Computed values

amorphous InGaZnO₄, In atom (bonded to 5 O and 1 H; to 6 O without the defect; 2.15 Å from the defect) at an O vacancy holding one H (charge -1; as H on metal; the missing O was bonded to 3 In and 1 Zn; nearest metals Zn at 1.7 Å, In at 2.0 Å, In at 2.3 Å, In at 2.3 Å and Zn at 3.0 Å) | HSE06 on r²SCAN geometries (remark: such values missed their lab check, which had only other elements; a learned potential made the glass; it may ionize in a larger cell; metals trap two of the electrons, and in HSE06 such forms are almost never as stable as charge +1) | quadrupole coupling constant C_Q of ¹¹⁵In: 231 MHz